Computed values

Crystal & Symmetry & Functional & Result \\
\hline
FeGaF5 & C2/m & r2SCAN+U & lowest optical vibration at Γ 89 cm⁻¹ \\
GdScO$_{3}$ (gadolinium scandate) & Pnma, No. 62 & r²SCAN & lowest optical vibration at Γ 84 cm⁻¹ \\
TlNbO2F2 & Pc & r2SCAN+rVV10 & lowest optical vibration at Γ 23 cm⁻¹; highest vibration at Γ, with the longitudinal shift 929 cm⁻¹ \\
trirutile cobalt tantalate & - & r2SCAN+U & lowest optical vibration at Γ 32 cm⁻¹ \\
Ca$_{4}$FeAl$_{5}$Si$_{6}$O$_{24}$(OH)$_{2}$ & Pm, No. 6 & r2SCAN+U & lowest optical vibration at Γ 66 cm⁻¹ \\
Cs$_{2}$MgTe$_{2}$ & Cmc2$_{1}$, No. 36 & r2SCAN+rVV10 & lowest optical vibration at Γ 34 cm⁻¹; highest vibration at Γ, with the longitudinal shift 234 cm⁻¹; mean frequency of the polar vibrations 91 cm⁻¹ \\
BaCo(SO$_{4}$)$_{2}$ & C2/m, No. 12 & r2SCAN+U & lowest optical vibration at Γ 53 cm⁻¹ \\
FeTi6TaO16 & C2/m & r2SCAN+U & lowest optical vibration at Γ 55 cm⁻¹ \\